First-principles data

1. La$_2$O$_3$(0001) (hexagonal, hydroxylated, 10.0 OH/nm²), reaction O-H* + HfCl4 → O-HfCl3* + HCl, 1.20 nm² cell, gas at 10 Pa: transition-state theory on rev-vdW-DF2//r²SCAN+rVV10 (remark: this method missed its lab check on sticking probabilities; a higher saddle may lie on the way; includes a rearrangement of the surface; other bonds change too; the saddle may be that of another motion; the slab has a lower form; the surface has many forms, and lower ones may exist; with estimated vibrations) Arrhenius activation energy for reaction from the adsorbed state (250 °C) 1.27 eV, log10 of the rate constant from the adsorbed state in s⁻¹ at 250 °C 0.6
2. a shorted capacitor of tetragonal (P4mm) BaTiO3 (001) between Cr(001) electrodes, 17 cation planes thick, ending in TiO2, bcc Cr strained to fit the film, abrupt single-domain model: PBEsol with a finer k-mesh on r²SCAN+rVV10 geometries (remark: the same calculation in HSE06 missed its lab check; sensitive to spin; carriers spilled into the film in r2SCAN+rVV10, so barriers and fields reflect a pinned band edge, not the interface) n-type SBH (polarization away from the interface) 0.41 eV, electron Schottky barrier height with polarization pointing toward the interface -0.11 eV, p-type Schottky barrier with polarisation pointing away from the interface 1.40 eV, Schottky barrier for holes Φ$_{Bp}$ (P toward the contact) 1.92 eV
3. beta-Si3N4 in P63/m, interstitial Au, net spin 1 μB at charge -2 and 0 μB at charge -3: HSE06 (remark: one charge is never the lowest (negative U); such energies were too low in their lab check) vertical electron photoionization energy of the defect in charge state -3 1.77 eV, E$_{em}$ for hole capture at q = -3 (vertical, if radiative) 4.00 eV
4. tetragonal (P42/nmc) Hf0.5Zr0.5O2 with Gd on 12.5% of the cation sites and Ta on 12.5% of the cation sites, stress-free, one quasi-random Hf12Zr12Gd4Ta4O64 cell: HSE06 on r²SCAN+rVV10 geometries (remark: the same calculation in r2SCAN+rVV10 missed its lab check) total energy difference with respect to the polar Pca2_1 polymorph -6.8 meV per formula unit
5. OH-terminated amorphous Al$_2$O$_3$ (7.2 OH nm⁻²), methylsilane adsorbed, 1.11 nm² cell, gas at 10 Pa: transition-state theory on HSE06-D3(BJ)//r²SCAN+rVV10 (remark: not checked against measurements; includes a surface proton's move; one patch of a glass that a learned potential made; the slab has a lower form) lg θ$_{eq}$ for molecular adsorption at 250 °C, with no reactions considered -6.2
6. Si(100)-(2×1), with one Br on each dimer atom, recoil ejection of Br from the surface, kick along the outward normal to the Br atom, which has 1 Br-Si bond to the surface and is outermost, 1.18 nm² cell at 0 K: r²SCAN+rVV10 on r²SCAN geometries (remark: the same calculation in r2SCAN missed its lab check on differences between elements' cohesive energies) energy cost of removing a neutral bromine atom with all atomic positions fixed 3.69 eV
7. germanium (space group Fd-3m) with a substitutional arsenic concentration of 1.4×10²¹ atoms/cm³ (3.12 at.%), periodic array of neutral dopants, at the undoped r2SCAN lattice, no spin-orbit coupling, conduction band edge taken at L: TASK on r²SCAN geometries (remark: not checked against measurements; the sampled k-points may miss some valleys) Fermi level position above the CBM (pristine host, same electron density, compensating jellium) 0.553 eV
8. AbA-CbC-stacked antiparallel bilayer with WS$_2$ on top of MoS$_2$, sites lettered from the bottom, anions in capitals, strained to a common lattice, in an applied vertical field D/ε0, positive upward, atoms held fixed: rev-vdW-DF2 (remark: not checked against measurements) electronic polarizability per area α$_⊥$/ε_0 (from the slope of the potential step versus applied field) 10.41 Å
9. amorphous InGaZnO$_4$ with a surface OH density of 6.9 nm⁻², C atom (bonded to H, 2 C and Zr; one of 5 alike) of intact adsorbed ZrCp(NMe2)3, coverage 0.86 per nm²: r²SCAN+rVV10 (remark: one small patch, and a learned potential made the glass; the surface is metastable, as it has a lower form; at best metastable, as a reacted form is lower) C-H bond distance 1.08 Å, minimum bond distance r$_{min}$(C–C) 1.40 Å, upper end of the C–C bond-length range 1.41 Å, C-Zr bond distance 2.62 Å, z − z(top heavy atom of the adsorbate-free surface) 2.8 Å
10. Ca-doped polar orthorhombic ZrO$_2$ (Pca2₁) with Ca on 3.12% of cation sites and charge-compensating vacancies on 1.56% of O sites, (111) film at +2% biaxial strain, one quasi-random Zr31CaO63 cell, single domain, axis 1 the long one and 3 along the polarization as counted from fluorite: LDA (remark: not checked against measurements) stiffness tensor element c$_{44}$ 68 GPa, stiffness tensor element c$_{55}$ 64 GPa, stiffness tensor element c$_{66}$ 94 GPa
11. a free-standing (010) film of 6 cation layers cut from monoclinic (P21/c) ZrO2, with 2 H2O taken up on each face per 27 Å² cell: HSE06 on r²SCAN+rVV10 geometries (remark: this method missed its lab check; sensitive to the arrangement of H; the k-mesh can miss a band edge) ionization energy from the bulk VBM at the surface with the higher vacuum level 6.79 eV, bulk-referenced ionization potential on the side with the lower vacuum level 6.24 eV
12. α-cristobalite SiO$_2$(101) with 4.9 single Si-OH groups per nm², reaction O-HfCl3* + N2H4 → O-HfCl2(NHNH2)* + HCl (co-reactant's ligand exchange; following O-H* + HfCl4 → O-HfCl3* + HCl; the grafted Hf is bonded to one O and one OH of the surface), 1.63 nm² cell: r²SCAN+rVV10 (remark: the saddle may be that of another motion) Bader charge of the reacting O atom at the transition state -1.47 e, Bader charge of the reacting Hf atom at the transition state 2.50 e, Bader charge of the reacting Cl atom at the transition state -0.47 e, Bader charge of the reacting N atom at the transition state -0.93 e
13. diamond (carbon), point defect In$_\text{C}$, charge +1, 2 unpaired electrons, no free-carrier scattering, 1e20 defects/cm³: r²SCAN + T-matrix and Boltzmann transport (remark: this method missed its lab check on dopants that give free carriers; leaves out scattering by the defect's spin or reorientation; rough, as its spin state depends on the k-points) loss of lattice thermal conductivity (LTC) at 300 K 85 %, excess thermal resistivity at 300 K 2.4 m K/kW
14. bare W(110), reaction HfCp(NMe2)3 → C11H22HfN3* + H* (by C-H scission; HfCp(NMe2)3 = (cyclopentadienyl)tris(dimethylamido)hafnium) at a full inhibitor layer of pyrrole (bound by pyrrole → C4H4N* + ½ H2; 4.7 per nm²), less one molecule per cell,, 1.48 nm² cell, gas at 10 Pa: transition-state theory on rev-vdW-DF2//r²SCAN+rVV10 (remark: not checked against measurements; with estimated vibrations) log10 of the rate constant from the adsorbed state in s⁻¹ at 250 °C 1.2
15. polar orthorhombic HfO$_2$ (Pca21) with clustered Ce dopants on 12.5% of the cation sites, stress-free, Hf28Ce4O64 cell, uniform polarization reversal with the polar and spacer layers swapping roles: r²SCAN+rVV10 (remark: not checked against measurements; another path to the same state is lower) energy barrier to polarisation reversal, ΔE$_b$ 77.4 meV per formula unit
16. clean (0001) surface of ruthenium, reaction [C6H5N]H* + HfCp(NMe2)3 → [C6H5N]Hf(C5H5)(NMe2)2* + HNMe2 (HfCp(NMe2)3 = (cyclopentadienyl)tris(dimethylamido)hafnium) at a full inhibitor layer of aniline (bound by aniline → C6H6N* + ½ H2; 1.9 per nm²), 1.57 nm² cell: r²SCAN+rVV10 smaller reactive H-N separation at the transition state 1.29 Å, reacting H-N distance at the transition state (longer of two) 1.33 Å, smaller reactive Hf-N separation at the transition state 2.28 Å, reacting Hf-N distance at the transition state (longer of two) 2.55 Å
17. gaseous MeNH2, name: methylamine: binary-encounter-Bethe (BEB) theory on Hartree-Fock orbitals with an ωB97M-V threshold (remark: not checked against measurements) electron kinetic energy at the ionisation cross-section peak (E$_{peak}$) 78 eV
18. layered hexagonal (held flat) AlN with Gd on 8.33% of the cation sites, clamped to the wurtzite phase's (0001) plane at +2% biaxial strain, one quasi-random Al44Gd4N48 cell: LDA (remark: not checked against measurements) cell length a 3.214 Å, unit-cell parameter c 4.384 Å
19. isolated neutral Fe–Tl diatomic system, lowest electronic state found, relative to the separate atoms: scalar-relativistic MP2 (remark: not checked against measurements; less sure, as one determinant describes the pair poorly) V(r = 0.9 Å) 285.5 eV
20. Ca-doped polar orthorhombic Hf$_{0.5}$Zr$_{0.5}$O$_2$ (Pca2₁) with Ca on 3.12% of cation sites and charge-compensating vacancies on 1.56% of O sites, (001) film at -1% biaxial strain, one quasi-random Zr16Hf15CaO63 cell, uniform polarization reversal with the polar and spacer layers swapping roles: HSE06 on r²SCAN+rVV10 geometries (remark: not checked against measurements) energy barrier to polarisation reversal, ΔE$_b$ 54.4 meV per formula unit
21. gaseous C3H8, name: propane: ωB97X-D3(BJ) q$_{Hirshfeld}$ per CH$_3$ group 0.00 e, Hirshfeld group charge of CH$_2$ -0.01 e
22. monoclinic gallium oxide, point defect P$_\text{Ga}$, tetrahedral Ga site, charge +2, no free-carrier scattering, 1e20 defects/cm³: PBEsol (partly with r²SCAN force constants) + T-matrix and Boltzmann transport (remark: the same calculation in r2SCAN missed its lab check on dopants that give free carriers; the longest shear waves are probably too slow) mean phonon-defect scattering rate at 1 THz (mass perturbation only) 0.027 ns⁻¹
23. gas-phase reaction WCl5 + SiH4 → WHCl4 + SiH3Cl: ωB97M(2)//PBE0-D3(BJ) (remark: not checked against measurements; spin-orbit coupling is treated only roughly) ΔH(298 K) of reaction 8.3 kJ mol⁻¹
24. the gas-phase abstraction MoOCl3 + SiH3 → MoOCl2 + SiH3Cl: PW6B95-D3(BJ)//ωB97X-D3(BJ) (remark: the same calculation in ωB97M-V missed its lab check on transition metals' reaction enthalpies) molar reaction enthalpy Δ$_r$H at T = 298 K -126.9 kJ mol⁻¹